| Compound | Space group | System | Functional | Remark | A(⁹¹Zr) principal value (smallest in magnitude) [MHz] | Zirconium-91 principal hyperfine coupling (intermediate in magnitude) [MHz] | ⁹¹Zr principal hyperfine coupling constant of largest magnitude [MHz] |
|---|---|---|---|---|---|---|---|
| zircon-type ZrSiO₄ | - | substitutional F impurity at the O site paired with a missing O atom, charge -2, spin 1/2, about Cs symmetry, nucleus: Zr with 6 O at 2.11 to 2.33 Å and 1 F at 2.26 Å, 3.38 Å from the atom with the most spin | HSE | hardly checked against measurements for such a metal; much of the isotropic part may be the PAW potential's error; the isotropic part is numerically unsure by about 3 MHz; the orbital term is left out, and may be large; the isotropic part lacks core polarization | 9.89 | 10.9 | 13.0 |
| α-quartz SiO₂ | P3₂21 | substitutional Zr impurity at the Si site paired with a Cu interstitial defect, charge 0, spin 1/2, about C1 symmetry, nucleus: Zr with 4 O at 1.93 to 2.00 Å and 1 Cu at 2.61 Å, part of the defect, 2.61 Å from the atom with the most spin | HSE | hardly checked against measurements for such a metal; this charge is never the stable one; the isotropic part is numerically unsure by about 3 MHz; the isotropic part lacks core polarization | -153 | -160 | -191 |